* coincidence interface of RuAl(110) with Al-terminated α-Al2O3(0001), matched at 8:5 surface cells, rotated by 0°, Al2O3 strained by 2.3% and 0.3%: RPBE (remark: the same calculation in r2SCAN missed its lab check; an idealized interface; a lower structure may exist; the conductor's atoms have changed the termination; the work of separation splits a layer arbitrarily; the interface was relaxed in a higher electronic state; its electronic or magnetic state is unsure) work of separation (each face keeping its interfacial atoms) 1.96 J/m²
* Sc-doped Cu Σ5 (210)[001] symmetric tilt grain boundary (fcc), substituting for Cu 2.6 Å from the boundary plane, one solute atom per 0.86 nm²: r2SCAN (remark: this method missed its lab check) segregation energy from a substitutional site in bulk Cu (negative if bound) -0.20 eV